a-In-Ga-O (cation ratio In:Ga = 1:5), O atom (bonded to 2 In and 2 Ga; to 1 In and 2 Ga without the defect; 3.66 Å from the defect) at interstitial H (charge -1; as a hydroxyl; nearest metals Ga at 2.5 Å, Ga at 2.6 Å, Ga at 2.8 Å, Ga at 3.0 Å and Ga at 3.2 Å) / r2SCAN (remark: such values missed their lab check; a learned potential made the glass; metals trap two of the electrons, and in HSE06 such forms are almost never as stable as charge +1; includes a lasting rearrangement of the glass) / NQCC C_Q for ¹⁷O: 2.70 MHz / electric-field-gradient (EFG) asymmetry η: 0.77
amorphous multicomponent oxide with In, Ga and Zn cations in a mole ratio of 1:2:1, O atom (bonded to 1 Ga and 3 Zn at 1.91 to 2.08 Å), defect-free, quenched sample 5 / r2SCAN (remark: such values missed their lab check; a learned potential made the glass) / NQCC C_Q for ¹⁷O: 1.34 MHz / electric-field-gradient (EFG) asymmetry η: 0.78
amorphous multicomponent oxide with In, Ga and Zn cations in a mole ratio of 1:3:6, O atom (bonded to 4 Zn; 3.51 Å from the defect) at an O vacancy holding one H (charge -1; as H on metal; the missing O was bonded to 1 Ga and 3 Zn; nearest metals Zn at 1.5 Å, Ga at 1.7 Å, Zn at 2.0 Å, Zn at 2.3 Å and Ga at 3.5 Å) / r2SCAN (remark: such values missed their lab check; a learned potential made the glass; metals trap two of the electrons, and in HSE06 such forms are almost never as stable as charge +1) / NQCC C_Q for ¹⁷O: 2.03 MHz / electric-field-gradient (EFG) asymmetry η: 0.14
a-In-Zn-O (cation ratio In:Zn = 1:5), O atom (bonded to 4 Zn; 2.67 Å from the defect) at an O vacancy holding two H (charge +2; as one H on metal and a hydroxyl; the missing O was bonded to 4 Zn; nearest metals Zn at 1.9 Å, Zn at 2.0 Å, Zn at 2.2 Å, Zn at 2.4 Å and Zn at 2.7 Å) / LAK on r2SCAN geometries (remark: such values missed their lab check; a learned potential made the glass) / NQCC C_Q for ¹⁷O: -3.12 MHz
amorphous InGaZnO4, O atom (bonded to 2 In and 1 Zn; to 2 In and 2 Ga without the defect; 3.24 Å from the defect) at an O vacancy holding one H (charge -1; as H on metal; the missing O was bonded to 1 In and 2 Ga; nearest metals Ga at 1.7 Å, Ga at 1.8 Å, In at 2.4 Å, Zn at 2.8 Å and Zn at 3.2 Å) / r2SCAN (remark: such values missed their lab check; a learned potential made the glass; metals trap two of the electrons, and in HSE06 such forms are almost never as stable as charge +1) / NQCC C_Q for ¹⁷O: -3.46 MHz / electric-field-gradient (EFG) asymmetry η: 0.78
a-In-Ga-O (cation ratio In:Ga = 1:2), O atom (bonded to 3 Ga at 1.80 to 2.00 Å), defect-free, quenched sample 4 / r2SCAN (remark: such values missed their lab check; a learned potential made the glass) / NQCC C_Q for ¹⁷O: 5.73 MHz / electric-field-gradient (EFG) asymmetry η: 0.53
a-In-Ga-O (cation ratio In:Ga = 2:1), O atom (bonded to 3 In and 1 Ga at 2.09 to 2.27 Å), defect-free, quenched sample 5 / r2SCAN (remark: such values missed their lab check; a learned potential made the glass) / NQCC C_Q for ¹⁷O: 2.53 MHz / electric-field-gradient (EFG) asymmetry η: 0.52
amorphous multicomponent oxide with In, Ga and Zn cations in a mole ratio of 2:3:1, O atom (bonded to 1 In and 2 Ga; 2.82 Å from the defect) at interstitial H (charge +1; as a hydroxyl; nearest metals Ga at 2.5 Å, Ga at 2.6 Å, Ga at 2.6 Å, Zn at 2.7 Å and In at 2.8 Å) / LAK on r2SCAN geometries (remark: such values missed their lab check; a learned potential made the glass) / NQCC C_Q for ¹⁷O: 5.47 MHz
a-Ga-Zn-O (cation ratio Ga:Zn = 2:1), O atom (bonded to 2 Ga and 1 Zn at 1.81 to 2.01 Å), defect-free, quenched sample 3 / HSE06 on r2SCAN geometries (remark: such values missed their lab check; a learned potential made the glass) / NQCC C_Q for ¹⁷O: 5.73 MHz
a-In-Zn-O (cation ratio In:Zn = 2:1), O atom (bonded to 3 In and 1 Zn; 3.05 Å from the defect) at interstitial H (charge -1; as a hydroxyl; nearest metals In at 2.4 Å, In at 2.5 Å, In at 2.6 Å, Zn at 2.6 Å and In at 2.9 Å) / r2SCAN (remark: such values missed their lab check; a learned potential made the glass; the structure isn't a minimum in HSE06; it may ionize in a larger cell; metals trap two of the electrons, and in HSE06 such forms are almost never as stable as charge +1; includes a lasting rearrangement of the glass) / NQCC C_Q for ¹⁷O: 2.64 MHz / electric-field-gradient (EFG) asymmetry η: 0.34
amorphous In-Ga-Zn oxide (In:Ga:Zn = 10:1:1), O atom (of a hydroxyl; neighbours Zn at 2.00 Å (which has 5 O), In at 2.24 Å (6 O), In at 2.32 Å (6 O); H at 0.990 Å; 0.99 Å from the defect) at interstitial H (charge +1; as a hydroxyl; nearest metals Zn at 2.5 Å, In at 2.8 Å, In at 2.9 Å, In at 3.0 Å and In at 3.0 Å) / HSE06 on r2SCAN geometries (remark: such values missed their lab check; a learned potential made the glass; the structure isn't a minimum in HSE06; includes a lasting rearrangement of the glass) / NQCC C_Q for ¹⁷O: -5.95 MHz / electric-field-gradient (EFG) asymmetry η: 0.06
amorphous In-Ga-Zn oxide (In:Ga:Zn = 5:1:6), O atom (bonded to 1 Ga and 3 Zn at 1.89 to 2.12 Å), defect-free, quenched sample 6 / HSE06 on r2SCAN geometries (remark: such values missed their lab check; a learned potential made the glass) / NQCC C_Q for ¹⁷O: -2.32 MHz
amorphous multicomponent oxide with In, Ga and Zn cations in a mole ratio of 2:1:2, O atom (bonded to 2 In, 1 Ga and 1 Zn; 3.75 Å from the defect) at interstitial H (charge +1; as a hydroxyl; nearest metals Zn at 2.5 Å, In at 2.7 Å, Zn at 2.7 Å, In at 2.8 Å and In at 3.5 Å) / LAK on r2SCAN geometries (remark: such values missed their lab check; a learned potential made the glass; includes a lasting rearrangement of the glass) / NQCC C_Q for ¹⁷O: 1.60 MHz
amorphous multicomponent oxide with In, Ga and Zn cations in a mole ratio of 3:1:1, O atom (bonded to 3 In; 3.69 Å from the defect) at interstitial H (charge -1; as a hydroxyl; nearest metals Zn at 2.4 Å, Zn at 2.7 Å, In at 2.7 Å, In at 2.9 Å and In at 2.9 Å) / HSE06 on r2SCAN geometries (remark: such values missed their lab check; a learned potential made the glass; metals trap two of the electrons, and in HSE06 such forms are almost never as stable as charge +1; includes a lasting rearrangement of the glass; the sign means little, as η is near 1) / NQCC C_Q for ¹⁷O: 5.00 MHz
a-Ga-Zn-O (cation ratio Ga:Zn = 5:1), O atom (bonded to 3 Ga at 1.84 to 1.88 Å), defect-free, quenched sample 6 / r2SCAN (remark: such values missed their lab check; a learned potential made the glass) / NQCC C_Q for ¹⁷O: 5.48 MHz / electric-field-gradient (EFG) asymmetry η: 0.27
amorphous Ga-Zn oxide (Ga:Zn = 1:2), O atom (bonded to 2 Ga and 2 Zn; 2.80 Å from the defect) at an O vacancy (charge +2; the missing O was bonded to 1 Ga and 3 Zn; nearest metals Zn at 2.1 Å, Ga at 2.3 Å, Zn at 2.5 Å, Zn at 2.7 Å and Zn at 2.9 Å) / r2SCAN (remark: such values missed their lab check; a learned potential made the glass; includes a lasting rearrangement of the glass) / NQCC C_Q for ¹⁷O: -3.86 MHz / electric-field-gradient (EFG) asymmetry η: 0.72
amorphous multicomponent oxide with In, Ga and Zn cations in a mole ratio of 3:2:1, O atom (bonded to 1 In, 1 Ga and 1 Zn at 1.84 to 2.15 Å), defect-free, quenched sample 7 / r2SCAN (remark: such values missed their lab check; a learned potential made the glass) / NQCC C_Q for ¹⁷O: 4.02 MHz / electric-field-gradient (EFG) asymmetry η: 0.50
a-In-Zn-O (cation ratio In:Zn = 1:3), O atom (bonded to 3 In and 1 Zn; to 2 In and 2 Zn without the defect; 3.19 Å from the defect) at an O vacancy holding one H (charge -1; as H on metal; the missing O was bonded to 3 In and 1 Zn; nearest metals In at 1.6 Å, In at 2.0 Å, Zn at 2.3 Å, In at 2.7 Å and In at 3.6 Å) / r2SCAN (remark: such values missed their lab check; a learned potential made the glass; it may ionize in a larger cell; metals trap two of the electrons, and in HSE06 such forms are almost never as stable as charge +1) / NQCC C_Q for ¹⁷O: 2.37 MHz / electric-field-gradient (EFG) asymmetry η: 0.54
a-Ga-Zn-O (cation ratio Ga:Zn = 1:1), O atom (bonded to 1 Ga and 2 Zn; 2.43 Å from the defect) at interstitial H (charge -1; as H on metal; nearest metals Zn at 1.6 Å, Zn at 1.8 Å, Ga at 2.9 Å, Zn at 3.2 Å and Zn at 3.3 Å) / r2SCAN (remark: such values missed their lab check; a learned potential made the glass; usually not the lowest form at this charge) / NQCC C_Q for ¹⁷O: 4.43 MHz / electric-field-gradient (EFG) asymmetry η: 0.65
amorphous multicomponent oxide with In, Ga and Zn cations in a mole ratio of 1:3:2, O atom (neighbours Zn at 1.83 Å (which has 4 O), Ga at 1.83 Å (4 O), Zn at 1.92 Å (4 O); 2.37 Å from the defect) at an O vacancy with one H 2.6 Å away (charge -1; as H on metal; the missing O was bonded to 1 Ga and 3 Zn; the metals nearest to the vacant site are Ga at 1.5 Å, Zn at 1.7 Å, Zn at 1.8 Å, Zn at 3.0 Å and Ga at 3.3 Å) / LAK on r2SCAN geometries (remark: such values missed their lab check; a learned potential made the glass; metals trap two of the electrons, and in HSE06 such forms are almost never as stable as charge +1) / NQCC C_Q for ¹⁷O: 5.32 MHz / electric-field-gradient (EFG) asymmetry η: 0.53
a-In-Zn-O (cation ratio In:Zn = 5:1), O atom (bonded to 3 In; 3.10 Å from the defect) at interstitial H (charge -1; as a hydroxyl; nearest metals In at 2.6 Å, In at 2.7 Å, In at 2.7 Å, In at 3.0 Å and In at 3.1 Å) / r2SCAN (remark: such values missed their lab check; a learned potential made the glass; it may ionize in a larger cell; metals trap two of the electrons, and in HSE06 such forms are almost never as stable as charge +1; includes a lasting rearrangement of the glass) / NQCC C_Q for ¹⁷O: 6.52 MHz / electric-field-gradient (EFG) asymmetry η: 0.32
amorphous In-Ga-Zn oxide (In:Ga:Zn = 4:1:1), O atom (bonded to 2 In and 2 Zn; 2.94 Å from the defect) at an O vacancy (charge +2; the missing O was bonded to 3 In and 2 Zn; nearest metals In at 2.3 Å, Zn at 2.5 Å, In at 2.5 Å, Zn at 2.5 Å and In at 2.6 Å) / HSE06 on r2SCAN geometries (remark: such values missed their lab check; a learned potential made the glass; includes a lasting rearrangement of the glass) / NQCC C_Q for ¹⁷O: -1.87 MHz
amorphous Ga-Zn oxide (Ga:Zn = 1:5), O atom (bonded to 4 Zn; 3.21 Å from the defect) at an O vacancy (charge 0; the missing O was bonded to 4 Zn; nearest metals Zn at 1.3 Å, Zn at 1.7 Å, Zn at 1.8 Å, Zn at 2.9 Å and Zn at 3.5 Å) / LAK on r2SCAN geometries (remark: such values missed their lab check; a learned potential made the glass) / NQCC C_Q for ¹⁷O: 0.83 MHz
amorphous multicomponent oxide with In, Ga and Zn cations in a mole ratio of 2:1:3, O atom (bonded to 2 Ga and 1 Zn; 3.30 Å from the defect) at an O vacancy holding one H (charge -1; as H on metal; the missing O was bonded to 2 In and 2 Zn; nearest metals In at 2.2 Å, In at 2.3 Å, Zn at 2.4 Å, Ga at 2.9 Å and Zn at 3.0 Å) / LAK on r2SCAN geometries (remark: such values missed their lab check; a learned potential made the glass; it may ionize in a larger cell; metals trap two of the electrons, and in HSE06 such forms are almost never as stable as charge +1) / NQCC C_Q for ¹⁷O: 5.09 MHz